r2SCAN gives tetragonal SrLaTi₂O₆ in I-42m (remark: the magnetic order is undecided) a total magnetic moment per atom of 0.0 μ_B/atom.

r2SCAN+U gives tetragonal Li₃Ni₄FeO₈ in I4/mmm (remark: the magnetic order is undecided) a total magnetic moment per atom of 0.4 μ_B/atom.

r2SCAN predicts that Ru3Sn7 in Im-3m has a total magnetic moment per atom of 0.0 μ_B/atom.

r2SCAN gives trigonal Y₂In₄O₉ in P-3 a total magnetic moment per atom of 0.0 μ_B/atom.